At the PBEsol on HSE06 geometries level, F on O's site next to Lu on Hf's site in monoclinic HfO2 (P21/c) (charge +1, spin 1/2, on the O site with 3 Hf at a mean 2.08 Å, about C1 symmetry, nucleus: F with 2 Hf at 2.11 to 2.27 Å and 1 Lu at 2.22 Å, part of the defect, 2.8 Å from the atom with the most spin) (remark: in a test radical the isotropic part was over 25% off the all-electron value) shows a ¹⁹F isotropic hfc constant of -0.41 MHz and a ¹⁹F dipolar hyperfine coupling T (A∥ = A_iso + 2T) of 4.16 MHz.
At the DD-r2SCAN level, C on Si's site next to a vacancy of O in α-quartz SiO2 (P3221) (net spin 0 μB at charge +2 and 1 μB at charge +1, in a metastable form at charge +2) (remark: one charge is never the lowest (negative U)) shows a transition level ε(+2/+1) measured from the VBM of 4.70 eV and a transition level ε(+2/+1) measured down from the CBM of 5.88 eV.